r²SCAN+D3(BJ) predicts that a neutral cadmium vacancy defect in CdSnAs2 (#115) (32-atom simulation cell) (remark: doubtful) has a net spin magnetic moment per cell of 0.173 μB and a maximum atom-resolved spin moment of 0.018 μB. r²SCAN+D3(BJ) predicts that H substituting for O (site 1 of 3) in theta-Al2O3 (C2/m) (8.33% H) has a net spin magnetic moment per cell of 1 μB and a maximum atom-resolved spin moment of 0.090 μB. r²SCAN+rVV10 predicts that a neutral vanadium vacancy defect (site 1 of 2) in V2WMoTe8 (#156) (48-atom simulation cell) (remark: doubtful: the moment doesn't fit the electron count, so bands are partly filled on this k-mesh) has a net spin magnetic moment per cell of 5.256 μB and a maximum atom-resolved spin moment of 1.248 μB. r2SCAN meta-GGA gives a neutral Na-on-Hf antisite (site 2 of 2) in NaBiHf2O6 (R3) (40-atom cell) a net spin magnetic moment per cell of 1 μB and a maximum atom-resolved spin moment of 0.204 μB. r2SCAN meta-GGA gives a silicon-on-magnesium substitution in wolframite-type MgMoO4 (x_Si = 25%) a net spin magnetic moment per cell of 2 μB and a maximum atom-resolved spin moment of 0.508 μB. r2SCAN meta-GGA predicts that a neutral aluminum vacancy defect (site 3 of 3) in GaAlO3 (#8) (30-atom simulation cell) has a net spin magnetic moment per cell of 3 μB and a maximum atom-resolved spin moment of 0.609 μB. TASK gives a tantalum-on-molybdenum substitution (site 1 of 2) in SrCaMo2O8 (#119) (1/8 substitution) a net spin magnetic moment per cell of 1 μB and a maximum atom-resolved spin moment of 0.220 μB. DFT (PBEsol) gives a neutral lithium vacancy defect (site 2 of 6) in Li6CuB4O10 (#1) (42-atom simulation cell) a net spin magnetic moment per cell of 1 μB and a maximum atom-resolved spin moment of 0.461 μB. rVV10 predicts that an iodine-on-sulfur substitution in ordered MgS0.5Se0.5 (#122) (x_I = 25%) has a net spin magnetic moment per cell of 0.958 μB and a maximum atom-resolved spin moment of 0.030 μB. HLE17 gives a sulfur-on-chlorine substitution (site 3 of 3) in ordered ZnCl1.5Br0.5 (#25) (1/12 substitution) a net spin magnetic moment per cell of 1.006 μB and a maximum atom-resolved spin moment of 0.598 μB. rev-vdW-DF2 predicts that a zirconium-on-molybdenum substitution (next to 3 Se and 3 Te) in ordered MoSe1.5Te0.5 (#156) (1/8 substitution) (remark: doubtful: the moment doesn't fit the electron count, so bands are partly filled on this k-mesh) has a net spin magnetic moment per cell of 1.514 μB and a maximum atom-resolved spin moment of 0.243 μB. r2SCAN meta-GGA gives a neutral Mn interstitial in Rb2Mn3S4 (C2/m) (36-atom cell) (remark: not the ground state) a net spin magnetic moment per cell of 63 μB and a maximum atom-resolved spin moment of 4.369 μB.